ZnRh₄Zr₂Sc(112̄0) [#166], 4.5 Å thin film / HSE06 hybrid DFT (remark: doubtful: it includes the strain energy of another functional's geometry) / E_surf 1.69 J/m^2
LiK₅Sb₂(101̄0) [#166], 5.1 Å thin film / HISS (remark: doubtful: it includes the strain energy of another functional's geometry) / E_surf 0.24 J/m^2
In₅Ti₄Sc(110) [#123], 8.5 Å thin film / r2SCAN meta-GGA / E_surf 1.13 J/m^2
SrIn2SnO6 [R-3], (11-20) surface, 8.3 Å film / r2SCAN+rVV10 / E_surf 1.29 J/m^2